According to rev-vdW-DF2, Cu_2/ML-MoTe2 (ML = monolayer) (no reaction with the surface) (remark: the same calculation in r2SCAN+rVV10 missed its lab check) has an energy of the heaped or upright form less the flat-lying form of -0.03 eV.
According to PBEsol, a 3-atom Ti cluster on Si(111), with one CH3 on each top Si atom (unreacted with the surface) (remark: the same calculation in r2SCAN+rVV10 missed its lab check; rests on an intact structure that is metastable against reacting with the surface) has an energy of the heaped or upright form less the flat-lying form of -0.10 eV.
At the r²SCAN+rVV10 level, a 3-atom Mo cluster on α-cristobalite SiO2(101) with 4.9 F per nm² (unreacted with the surface) (remark: this method missed its lab check; rests on an intact structure that is metastable against reacting with the surface; the flat form isn't level) shows an energy of the heaped or upright form less the flat-lying form of 0.93 eV.
At the r²SCAN+rVV10 level, Sb3 cluster on defective freestanding 1L-MoS2, with 1 of every 16 top-face S atoms missing (no reaction with the surface) (remark: this method missed its lab check; the flat form isn't level) shows an energy of the heaped or upright form less the flat-lying form of -0.80 eV.
According to RPBE, Pt_3 on NH-terminated TiN(111), NH filling every site of the next N layer (no reaction with the surface) (remark: the same calculation in r2SCAN+rVV10 missed its lab check; rests on an intact structure that is metastable against reacting with the surface; an idealized termination) has an energy of the heaped or upright form less the flat-lying form of -0.69 eV.
According to RPBE, Cu6 cluster on Ru(0001) (no reaction with the surface) (remark: the same calculation in r2SCAN+rVV10 missed its lab check) has an energy of the heaped or upright form less the flat-lying form of 0.80 eV.
According to rev-vdW-DF2, an adsorbed bismuth cluster of 4 atoms on clean monoclinic HfO2(-111) (no reaction with the surface) (remark: the same calculation in r2SCAN+rVV10 missed its lab check) has an energy of the heaped or upright form less the flat-lying form of -0.81 eV.
At the HSE06+D3(BJ)//r²SCAN+rVV10 level, Zn_2/ML-WSe2 (ML = monolayer) (no reaction with the surface) (remark: the same calculation in r2SCAN+rVV10 missed its lab check; the program warned about an electronic state) shows an energy of the heaped or upright form less the flat-lying form of 0.18 eV.
According to r²SCAN+rVV10, a 6-atom Mo cluster on bare TaC(100) (unreacted with the surface) (remark: this method missed its lab check; a larger cell may hold a lower, longer shape; the program warned about an electronic state) has an energy of the heaped or upright form less the flat-lying form of 1.01 eV.
At the RPBE level, Co_4 on clean β-Mo2N(001) (no reaction with the surface) (remark: the same calculation in r2SCAN+rVV10 missed its lab check; rests on an intact structure that is metastable against reacting with the surface) shows an energy of the heaped or upright form less the flat-lying form of 0.83 eV.
According to r²SCAN+rVV10, W5 cluster on Cu(111) (no reaction with the surface) (remark: this method missed its lab check) has an energy of the heaped or upright form less the flat-lying form of -0.59 eV.
According to r²SCAN+rVV10, Sb_6 cluster on the clean GaN(10-10) surface (no reaction with the surface) (remark: this method missed its lab check; a larger cell may hold a lower, longer shape; the flat form isn't level) has an energy of the heaped or upright form less the flat-lying form of -0.56 eV.
At the RPBE level, W5 cluster adsorbed on the bare theta-TaN(0001) surface with Ta termination (no reaction with the surface) (remark: the same calculation in r2SCAN+rVV10 missed its lab check; a larger cell may hold a lower, longer shape) shows an energy of the heaped or upright form less the flat-lying form of 1.08 eV.
According to r²SCAN+rVV10, Ru3 adsorbed on single-layer 1T-SnS2 (no reaction with the surface) (remark: this method missed its lab check; a much lower form may have been missed; rests on an intact structure that is metastable against reacting with the surface; its magnetic state differs between methods; the flat form isn't level) has an energy of the heaped or upright form less the flat-lying form of 0.67 eV.
According to r²SCAN+rVV10, Au4 cluster on Ir(111) (no reaction with the surface) (remark: this method missed its lab check; a larger cell may hold a lower, longer shape) has an energy of the heaped or upright form less the flat-lying form of 0.35 eV.
At the r²SCAN+rVV10 level, a 2-atom Ag cluster on bare Ge(100), with buckled dimers (p(2×2)) (unreacted with the surface) (remark: this method missed its lab check; an atom lies within the surface) shows an energy of the heaped or upright form less the flat-lying form of 0.69 eV.
At the PBEsol level, Bi3 cluster on Mo(110) (no reaction with the surface) (remark: the same calculation in r2SCAN+rVV10 missed its lab check) shows an energy of the heaped or upright form less the flat-lying form of 3.08 eV.
At the r²SCAN+rVV10 level, a 3-atom Cu cluster on bare Si0.5Ge0.5(100), with buckled dimers (p(2×2)) (no reaction with the surface) (remark: this method missed its lab check; may include a change of the surface itself; an atom lies within the surface) shows an energy of the heaped or upright form less the flat-lying form of 0.10 eV.
At the PBEsol level, a 5-atom Au cluster on hydroxylated α-Al2O3(0001), with 15.3 bridging OH per nm² (unreacted with the surface) (remark: the same calculation in r2SCAN+rVV10 missed its lab check; a larger cell may hold a lower, longer shape; the flat form isn't level) shows an energy of the heaped or upright form less the flat-lying form of -0.56 eV.
At the RPBE level, a 6-atom W cluster on Rh(111) (unreacted with the surface) (remark: the same calculation in r2SCAN+rVV10 missed its lab check; a larger cell may hold a lower, longer shape) shows an energy of the heaped or upright form less the flat-lying form of 0.35 eV.
According to PBEsol, Al_6 on clean β-Si3N4(0001) (no reaction with the surface) (remark: the same calculation in r2SCAN+rVV10 missed its lab check; the surface is metastable, as it has a lower form; the flat form isn't level) has an energy of the heaped or upright form less the flat-lying form of 0.68 eV.
According to r²SCAN+rVV10, Rh_3 cluster on the clean ZrN(100) surface (no reaction with the surface) (remark: this method missed its lab check; the program warned about an electronic state) has an energy of the heaped or upright form less the flat-lying form of 0.90 eV.
According to r²SCAN+rVV10, Co4 cluster on Al(111) (no reaction with the surface) (remark: this method missed its lab check; a larger cell may hold a lower, longer shape; rests on an intact structure that is metastable against reacting with the surface) has an energy of the heaped or upright form less the flat-lying form of 0.81 eV.
At the RPBE level, Au6 cluster on Pt(111) (no reaction with the surface) (remark: the same calculation in r2SCAN+rVV10 missed its lab check; a larger cell may hold a lower, longer shape) shows an energy of the heaped or upright form less the flat-lying form of 0.29 eV.